* Ni10Sn3 intermetallic [P6_3/m], In atom occupying a Sn lattice site (In_Sn), 1 in 6: r2SCAN substitution energy 0.26 eV
* In2BiSe2S2 [Imma]: LDA (remark: doubtful: it includes the strain energy of another functional's geometry) energy of mixing from In2BiS4 and In2BiSe4 in the Imma structure 7.487 meV/atom
* MgRhNiIn intermetallic [F-43m], (110) face, 4.4 Å film: LDA density of states within about 0.2 eV of the Fermi level 0.611 states/eV per atom
* hafnium tin selenide HfSn2Se6 [R-3], two-dimensional crystal, 2 layers: HSE06+D3 mean distance to the nearest neighbour 2.691 Å, height between the outermost atoms 9.558 Å, mean spacing of the layers 6.431 Å
* Mg6ZnGa intermetallic [Amm2]: HISS density of states within about 0.4 eV of the Fermi level 0.321 states/eV per atom
* Ni6In2N [Fm-3m], (111) surface, 13.0 Å film: PBEsol+DMFT largest lasting moment of a d shell in the paramagnet 0.131 μB, largest instantaneous moment of a d shell 1.047 μB, mass enhancement of the quasiparticles 1.577
* Zr8Au4Zn3Hg intermetallic [Immm]: PET-OMAD-S (machine-learned potential) bulk modulus 116 GPa
* ZnInAsSe [R3m], (11-20) surface, 4.2 Å film: HISS calculated smallest direct gap 2.947 eV
* Hf2NiSi2 [C2/m], (010) surface, 7.7 Å film: r2SCAN+rVV10 density of states within about 0.2 eV of the Fermi level 0.635 states/eV per atom
* calcium magnesium sulfide Ca2MgS3 [P-3m1], (10-10) face, 10.1 Å film: LDA electron affinity 3.66 eV
* Y2AuAg3 [P4mm], Ca substituting for Y (next to 6 Ag and 4 Au), 1 in 8: r2SCAN lattice constant a 3.729 Å, lattice constant c 9.137 Å, mean distance from the doped site to its 10 nearest neighbours 3.065 Å, change in volume per atom 0.257 %
* Bi2S2Se, neutral antisite Bi on the S sublattice (Bi_S) in a sheet, 35-atom cell: HSE06 (remark: doubtful) ionization energy 6.40 eV
* Hf5Pt3 intermetallic [P6_3/mcm]: MS-PBEl density of states within about 0.4 eV of the Fermi level 0.846 states/eV per atom
* Mg2ZnS2Se [Cmc2_1], Bi atom occupying a Zn lattice site (Bi_Zn), 1 in 8: BLYP (remark: doubtful: it includes the strain energy of another functional's geometry) substitution energy 3.04 eV
* ScNbSi [P4/nmm], (100) surface, 9.6 Å film: PET-OMat-S (machine-learned potential) surface energy 1.86 J/m2
* yttrium ruthenium oxide Y3RuO6 [R-3]: r2SCAN0 calculated gap between filled and empty levels 3.325 eV, largest spin moment on one atom 1.727 μB
* CaCu4Zn2 intermetallic [I4/mmm]: PET-OMAD-S (machine-learned potential) bulk modulus 93 GPa
* TiAuZn2 intermetallic [F-43m], (110) face, 6.6 Å film: HSE06 density of states within about 0.2 eV of the Fermi level 0.507 states/eV per atom
* InAl3B2P6 [P1], neutral B-site vacancy (V_B) (site 2 of 2), 24-atom cell, from the pure elements: r2SCAN+D4 formation energy 1.09 eV
* CaIrIn4 intermetallic [Pmma], (001) face, 7.4 Å film: r2SCAN+SOC density of states within about 0.2 eV of the Fermi level 0.803 states/eV per atom
* PtSeTe [P2_1/m]: PET-OMAD-S (machine-learned potential) volume 22.3 Å³/atom
* hafnium niobium aluminum carbide Hf4Nb2Al3C3 [C2/c]: PBEsol density of states within about 0.4 eV of the Fermi level 0.348 states/eV per atom
* indium gallium aluminum antimonide InGa3AlSb5 [P1], neutral Sb-site vacancy (V_Sb) (next to 1 Al and 3 Ga), 30-atom cell, from the pure elements: PBEsol (remark: doubtful) formation energy 2.93 eV
* niobium vanadium sulfide NbVS5 [P2_1/m], two-dimensional crystal, 1 layer: r2SCAN+D3(BJ)-ATM density of states within about 0.2 eV of the Fermi level 0.361 states/eV per atom